We ran ωB97X-D3(BJ) on the gas-phase protolysis SiH3N(CH3)2 + (CH3)3CNH2 → SiH2(N(CH3)2)(NHC(CH3)3) + H2 and found that its activation entropy at 298 K and 1 bar (from separated reactants, singlet path) is -194.6 J/(mol K) and its zero-point contribution to the activation enthalpy (from separated reactants, singlet path) is -3.3 kJ/mol.

When a Ga atom (bonded to 4 O at 1.84 to 1.86 Å) in amorphous Ga-Zn-O with Ga:Zn = 5:1 (quenched structure 7, no defects) is calculated with HSE06 on r2SCAN geometries (remark: such values missed their lab check; a learned potential made the glass), the quadrupole coupling C_Q of ⁷¹Ga is -19.3 MHz.

When the F-Cl pair (FO–ClO) in monoclinic ZrO2 in P21/c (charge -1, spin 1/2, on the O site with 3 Zr at a mean 2.09 Å and the O site with 3 Zr at a mean 2.09 Å, about C1 symmetry, nucleus: Cl with 4 Zr at 2.41 to 3.04 Å, 1 F at 2.64 Å and 3 O at 2.64 to 2.76 Å, part of the defect, 2.49 Å from the atom with the most spin) is calculated with PBEsol on HSE06 geometries (remark: this charge is never the stable one; the isotropic part lacks core polarization; in a test radical the isotropic part was over 25% off the all-electron value), the isotropic ³⁵Cl hyperfine coupling a is -1.19 MHz and the axial ³⁵Cl hyperfine coupling b (A∥ = a + 2b) is 0.44 MHz.

We ran r²SCAN on a Zn atom (bonded to 4 O at 1.91 to 2.03 Å) in amorphous In-Zn-O with In:Zn = 1:3 (quenched structure 7, no defects) (remark: such values missed their lab check; a learned potential made the glass) and found that its quadrupole coupling C_Q of ⁶⁷Zn is -15.8 MHz and its field-gradient asymmetry η is 0.81.

We ran rev-vdW-DF2 on the band of the Mo-F stretch of F bonded to Mo and W (one mode per cell) at the reacting site before the step WF4* → WF3* + F* (earlier: WF6 dissociates at its bond to F, then the fragment gives F to the face) on uncovered (110) face of molybdenum (1.1 nm² per periodic cell) and found that its mean length of the stretching bonds is 2.165 Å.

We ran PBEsol on r2SCAN geometries on the Y interstitial defect in hydrogenated a-C with 36 at.% H (averaged over the lowest-energy site in each cell) (remark: not checked against measurements; the glass is a bond-switching model; charge or spin leaves the guest in some cells; inside a band) and found that its transition level above valence band (+2/+1) is -0.70 eV.

When the band of the bend of OH bonded to Ge (the lower in wavenumber of 2 such; one mode per cell) at the reacting site after the step Ge-O-H* + HfCl4 → Ge-O-HfCl3* + HCl (earlier: GeCl4 binds at O-H and loses Cl as HCl, then H2O replaces the grafted group's Cl with OH, releasing HCl (three times)) on low-cristobalite SiO2(101) (single-silanol coverage: 4.9 nm⁻²) (1.6 nm² per periodic cell) is calculated with rev-vdW-DF2 (remark: not checked against measurements; the product may have lower forms), the infrared intensity (per cell, field normal to the surface) is 1.2 km/mol.

We ran HSE06 on r2SCAN geometries on an In atom (bonded to 7 O; 3.65 Å from the defect) at an O vacancy with one H 2.1 Å away (charge -1; as H on metal; the missing O was bonded to 3 In; the metals nearest to the vacant site are In at 1.6 Å, In at 1.8 Å, In at 2.1 Å, In at 3.6 Å and In at 3.8 Å) in amorphous In2O3 (remark: such values missed their lab check, which had only other elements; a learned potential made the glass; it may ionize in a larger cell; metals trap two of the electrons, and in HSE06 such forms are almost never as stable as charge +1) and found that its quadrupole coupling C_Q of ¹¹⁵In is 110 MHz.

When a Li dopant on a Ta site (LiTa) in TaN in P-6m2 is calculated with PBEsol on r2SCAN geometries (remark: not checked against measurements; a structure wasn't relaxed in its final electronic state), the solution energy (against bulk Li and bulk Ta) is 2.30 eV.

We ran ωB97M-V/SMD//B3LYP-D4 with 12 explicit outer waters on the dication [Zr(C2H3O2)2(H2O)4]²⁺ in water (dodecahedral, singlet, ligand bound by 4 carboxyl O; ligand, in any protonation state: acetate) and found that its total intrinsic atomic orbital charge on the outer waters is 0.64 e.

When an O atom (bonded to 2 In and 2 Zn; 3.56 Å from the defect) at interstitial H (charge -1; as a hydroxyl; nearest metals Zn at 2.4 Å, Zn at 2.5 Å, Ga at 2.5 Å, In at 2.8 Å and Ga at 3.0 Å) in amorphous In-Ga-Zn oxide (In:Ga:Zn = 2:1:3) is calculated with r²SCAN (remark: such values missed their lab check; a learned potential made the glass; metals trap two of the electrons, and in HSE06 such forms are almost never as stable as charge +1; includes a lasting rearrangement of the glass), the quadrupole coupling C_Q of ¹⁷O is -3.01 MHz and the field-gradient asymmetry η is 0.62.

We ran r2SCAN+rVV10 on a gain peak (mostly the O-H stretch of hydrogen-bonded OH bonded to two Al and Hf; the higher in wavenumber of 2 such) in the infrared difference spectrum (after less before, reacting groups only, field normal to the surface, 20 cm-1 line width) of the step O-H* + HfBr4 → O-HfBr3* + HBr on hydroxylated α-Al2O3(0001), with 15.3 bridging OH per nm² (1.4 nm² cell) (remark: not checked against measurements; the product may have lower forms) and found that its infrared intensity gained (per cell, as that of one line of the same height) is 6.5 km/mol.

We ran binary-encounter-Bethe (BEB) theory on G0W0 levels//ωB97X-D3(BJ) on gaseous ReO2 (name: rhenium dioxide) (remark: not checked against measurements) and found that its peak total electron-impact ionization cross section is 8.15 Å² and its electron energy at the peak of the ionization cross section is 86 eV.

We ran r²SCAN on Pt on Si's site next to S on Si's site in diamond cubic Si in Fd-3m (net spin 1 μB at charge -1 and 0 μB at charge -2, in a metastable form at charge -1) (remark: it has rearranged away from the named sites; one charge is never the lowest (negative U); such values missed their lab check) and found that its effective phonon energy (charge -1, along the -1/-2 configuration coordinate) is 8 meV, its relaxation energy (charge -2, from the geometry of charge -1) is 0.12 eV, its Huang Rhys factor (charge -2, from the geometry of charge -1) is 8.5, its effective phonon energy (charge -2, along the -1/-2 configuration coordinate) is 14 meV and its emission width at 0 K (electron capture at charge -1) is 0.10 eV.

We ran PBEsol ΔSCF on HSE06 geometries on a Si atom (bonded to 1 F at 1.59 Å, 2 O at 1.60 to 1.62 Å and 1 Si at 2.32 Å; bonded to the added F; 1.3 Å into the amorphous SiO2 from the interface) at a Si dangling bond (backed by two O and one Si) with added F (charge 0; 1.7 Å into the amorphous SiO2 from the interface) in a stack of SiO2 on the (110) surface of Si0.75Ge0.25 constrained in plane to the silicon lattice (remark: atoms' shifts narrowly missed their lab check; one small model of the interface; the frozen core made Si's shifts 12% too large in test molecules; includes this model's interface dipole) and found that its core-level Si 2p binding-energy shift (relative to the mean line inside the Si0.75Ge0.25 without the defect) is 2.49 eV, its initial-state part of the Si 2p shift (relative to the mean line inside the Si0.75Ge0.25 without the defect) is 1.09 eV and its final-state (screening) part of the Si 2p shift (relative to the mean line inside the Si0.75Ge0.25 without the defect) is 1.40 eV.

We ran PBEsol ΔSCF on r2SCAN geometries on the Cu-Sn pair (Cu_{i}–Sn_{Hf}) in baddeleyite-type HfO2 (charge +3, atom: Sn with 7 O at 2.03 to 2.39 Å, part of the defect) (remark: such values missed their lab check, which had only other elements) and found that its core-level Sn 3d binding-energy shift (relative to Sn on Hf's site at charge 0) is 0.67 eV.